Calculated properties

An O vacancy (charge +2; 3.3 Å into the amorphous HfO2 from the interface; nearest its centre are O at 2.2 Å, O at 2.3 Å and O at 2.4 Å) in a stack of amorphous HfO2 on amorphous InGaZnO4 was studied in PBEsol on HSE06 geometries (remark: atoms' shifts narrowly missed their lab check; one small model of the interface), where its defect-induced initial-state ΔE_B(Hf 4f) for one atom at a distance of 2.6 Å from the defect center equals 0.21 eV, its defect-induced initial-state ΔE_B(O 1s) for one atom at a distance of 2.6 Å from the defect center equals 0.41 eV, its defect-induced initial-state ΔE_B(O 1s) for one atom at a distance of 2.7 Å from the defect center equals 0.38 eV, its defect-induced O 1s BE shift without final-state effects (mean of 2 atoms 3.1 Å from the defect center) equals 0.33 eV, its defect-induced initial-state O 1s binding-energy shift for one atom 3.2 Å from the defect center (lower-valued of 2 site types at that distance) equals 0.24 eV and its initial-state O 1s BE shift due to the defect for the atom with the higher of 2 distinct values 3.2 Å from its center equals 0.41 eV.

An O vacancy (charge -2; 3.4 Å into the monoclinic HfO2 from the interface; nearest its centre are Hf at 1.8 Å, Hf at 2.0 Å and Hf at 2.1 Å) in a stack of layer of (001)-oriented m-HfO₂ with an amorphous SiO₂ underlayer was studied in PBEsol on HSE06 geometries (remark: atoms' shifts narrowly missed their lab check; one small model of the interface), where its defect-induced initial-state ΔE_B(Hf 4f) for one atom at a distance of 1.8 Å from the defect center equals -0.59 eV, its defect-induced initial-state ΔE_B(Hf 4f) for one atom at a distance of 2.0 Å from the defect center equals -0.40 eV, its defect-induced initial-state ΔE_B(Hf 4f) for one atom at a distance of 2.1 Å from the defect center equals -0.85 eV, its defect-induced initial-state ΔE_B(O 1s) for one atom at a distance of 2.5 Å from the defect center equals -0.22 eV, its defect-induced initial-state O 1s binding-energy shift for one atom 2.6 Å from the defect center (lower-valued of 2 site types at that distance) equals -0.35 eV and its initial-state O 1s BE shift due to the defect for the atom with the higher of 2 distinct values 2.6 Å from its center equals -0.20 eV.

Within PBEsol on HSE06 geometries, Si on Hf's site (charge 0; 1.9 Å into the amorphous HfO2 from the SiO2/HfO2 interface nearest the channel's lower face; nearest its centre are Si at 0.0 Å, O at 1.6 Å and O at 1.6 Å) in a stack of HfO₂ on Si(001) with an interfacial SiO₂ layer (remark: atoms' shifts narrowly missed their lab check; one small model of the interface; includes a wider rearrangement of the stack) is found to have a defect-induced initial-state Hf 4f binding-energy shift for one atom 3.7 Å from the defect center (lower-valued of 2 site types at that distance) of 0.08 eV, an initial-state Hf 4f BE shift due to the defect for the atom with the higher of 2 distinct values 3.7 Å from its center of 0.20 eV, a defect-induced initial-state O 1s binding-energy shift for one atom 3.7 Å from the defect center (lower-valued of 2 site types at that distance) of 0.14 eV and an initial-state O 1s BE shift due to the defect for the atom with the higher of 2 distinct values 3.7 Å from its center of 0.23 eV.

Interstitial H (charge -1; 1.8 Å into the amorphous SiO2 from the SiO2/Hf0.5Zr0.5O2 interface nearest the channel's lower face; nearest its centre are H at 0.0 Å, Hf at 1.9 Å and O at 2.6 Å) in a stack of Hf0.5Zr0.5O2/SiO2 on Si(001) was studied in PBEsol on HSE06 geometries (remark: atoms' shifts narrowly missed their lab check; one small model of the interface), where its defect-induced initial-state ΔE_B(Hf 4f) for one atom at a distance of 1.9 Å from the defect center equals -0.95 eV, its defect-induced initial-state ΔE_B(O 1s) for one atom at a distance of 2.6 Å from the defect center equals -0.69 eV, its defect-induced initial-state O 1s binding-energy shift for one atom 2.7 Å from the defect center (lower-valued of 2 site types at that distance) equals -0.66 eV, its initial-state O 1s BE shift due to the defect for the atom with the higher of 2 distinct values 2.7 Å from its center equals -0.55 eV, its defect-induced initial-state ΔE_B(O 1s) for one atom at a distance of 2.9 Å from the defect center equals -0.23 eV and its defect-induced initial-state ΔE_B(O 1s) for one atom at a distance of 3.0 Å from the defect center equals -0.39 eV.

Within PBEsol on HSE06 geometries, an O vacancy (charge 0; 5.1 Å into the amorphous HfO2 from the interface; nearest its centre are Hf at 2.2 Å, Hf at 2.2 Å and Hf at 2.3 Å) in a stack of non-crystalline HfO₂ layer over a non-crystalline Al₂O₃ underlayer (remark: atoms' shifts narrowly missed their lab check; one small model of the interface) is found to have a defect-induced initial-state Hf 4f binding-energy shift for one atom 2.2 Å from the defect center (lower-valued of 2 site types at that distance) of -0.22 eV, an initial-state Hf 4f BE shift due to the defect for the atom with the higher of 2 distinct values 2.2 Å from its center of -0.02 eV, a defect-induced initial-state ΔE_B(Hf 4f) for one atom at a distance of 2.3 Å from the defect center of -0.08 eV, a defect-induced initial-state ΔE_B(O 1s) for one atom at a distance of 2.6 Å from the defect center of 0.12 eV, a defect-induced initial-state ΔE_B(Hf 4f) for one atom at a distance of 2.6 Å from the defect center of -0.19 eV and a defect-induced O 1s core-level binding energy shift (initial-state approximation, mean of 2 atoms at 2.7 Å from the defect centre, lower-valued of 2 groups there) of 0.03 eV.

Within PBEsol on HSE06 geometries, an O vacancy (charge 0; 2.5 Å into the amorphous HfO2 from the interface at the Ga face (0001) of GaN; nearest its centre are O at 0.8 Å, Hf at 1.9 Å and O at 2.2 Å) in a stack of HfO₂ film on the GaN(0001) substrate (remark: atoms' shifts narrowly missed their lab check; one small model of the interface; atoms move off their sites) is found to have an initial-state Hf 4f BE shift due to the defect for the atom with the higher of 2 distinct values 2.6 Å from its center of -0.02 eV, a defect-induced initial-state ΔE_B(O 1s) for one atom at a distance of 2.6 Å from the defect center of 0.05 eV, a defect-induced initial-state ΔE_B(O 1s) for one atom at a distance of 2.8 Å from the defect center of -0.02 eV, a defect-induced initial-state ΔE_B(O 1s) for one atom at a distance of 3.0 Å from the defect center of 0.07 eV, a defect-induced initial-state ΔE_B(O 1s) for one atom at a distance of 3.1 Å from the defect center of -0.07 eV and a defect-induced initial-state ΔE_B(Hf 4f) for one atom at a distance of 3.1 Å from the defect center of -0.04 eV.